Formula & System & Functional & Remark & Result \\
\hline
hydroxylated α-Al2O3(0001) (15.3 bridging OH/nm²) & band of the O-H stretch of hydrogen-bonded OH bonded to two Al (the higher in wavenumber of 2 such; 3 modes per cell) at the reacting site after the step O-H* + Si(nPr)Cl3 → O-Si(nPr)Cl2* + HCl, 1.4 nm² cell & r2SCAN+rVV10 & such values missed their lab check in r2SCAN+rVV10; the product may have lower forms & harmonic frequency ω of the band's lowest-frequency mode 3743 cm-1; highest harmonic normal-mode frequency within the band 3781 cm-1; harmonic vibrational frequency for an electric field normal to the surface 3769 cm-1; ω_harm (E ∥ surface) 3748 cm-1 \\
alpha-cristobalite SiO2 (101) surface carrying 4.9 × 10¹⁴ single silanols/cm² & band of the antisymmetric Si-C stretch of CH3 bonded to Si (mixed with the motion of the slab's own bonds; rock of CH3 bonded to Si; 2 modes per cell) at the reacting site before the step O-SiMe3* + SiCl4 → O-SiCl3* + SiMe3Cl (earlier: SiMe3(NMe2) binds at O-H and loses NMe2 as HNMe2), 1.6 nm² cell & r2SCAN+rVV10 & such values missed their lab check in r2SCAN+rVV10; less sure, as it couples to atoms that were held & harmonic frequency ω of the band's lowest-frequency mode 688 cm-1; highest harmonic normal-mode frequency within the band 692 cm-1 \\
β-Si3N4(0001) (NH2: 6.0 nm⁻², NH: 6.0 nm⁻²) & band of the wag of CH2 bonded to C and N (mixed with the umbrella of CH3 bonded to C; 2 modes per cell) at the reacting site before the step N-Hf(NH2)(NEtMe)2* + NH3 → N-Hf(NH2)2(NEtMe)* + HNEtMe (earlier: Hf(NEtMe)4 binds at N-H and loses NEtMe as HNEtMe, then NH3 replaces the grafted group's NEtMe with NH2, releasing HNEtMe), 1.5 nm² cell & r2SCAN+rVV10 & such values missed their lab check in r2SCAN+rVV10 & harmonic frequency ω of the band's lowest-frequency mode 1364 cm-1; highest harmonic normal-mode frequency within the band 1388 cm-1 \\
bare Ag(111) & band of the rock of CH3 bonded to Si (mixed with the antisymmetric Si-C stretch of CH3 bonded to Si; the 3rd highest in wavenumber of 3 such; 2 modes per cell) at the reacting site after the step SiMe3(NMe2) → SiMe3* + NMe2*, 1.2 nm² cell & r2SCAN+rVV10 & such values missed their lab check in r2SCAN+rVV10; the product may have lower forms & harmonic frequency ω of the band's lowest-frequency mode 674 cm-1; highest harmonic normal-mode frequency within the band 679 cm-1 \\
hydroxylated monoclinic HfO2(001), with 7.6 bridging OH per nm² & band of the antisymmetric Hf-O stretch of OH bonded to two Hf (mixed with the antisymmetric Hf-O stretch of O bonded to two Hf and Mo; 2 modes per cell) at the reacting site before the step O-H* + O-MoO2Cl* → (O)2MoO2* + HCl (earlier: MoO2Cl2 binds at O-H and loses Cl as HCl), 1.1 nm² cell & r2SCAN+rVV10 & such values missed their lab check in r2SCAN+rVV10; less sure, as it couples to atoms that were held & harmonic frequency ω of the band's lowest-frequency mode 534 cm-1; highest harmonic normal-mode frequency within the band 569 cm-1 \\
clean Rh(111) surface & band of the rock of CH3 bonded to two Rh (2 modes per cell) at the reacting site after the step OMe* → O* + CH3* (earlier: OMe is adsorbed alone), 1.0 nm² cell & r2SCAN+rVV10 & such values missed their lab check in r2SCAN+rVV10; the product may have lower forms & harmonic frequency ω of the band's lowest-frequency mode 638 cm-1; highest harmonic normal-mode frequency within the band 670 cm-1 \\
W(110)-(2×1)-O surface, 0.5 ML O in threefold hollows & band of the umbrella of CH3 bonded to Si (3 modes per cell) at the reacting site after the step SiMe3(NMe2) → SiMe3* + NMe2*, 1.1 nm² cell & r2SCAN+rVV10 & such values missed their lab check in r2SCAN+rVV10; the product may have lower forms & harmonic frequency ω of the band's lowest-frequency mode 1261 cm-1; highest harmonic normal-mode frequency within the band 1272 cm-1 \\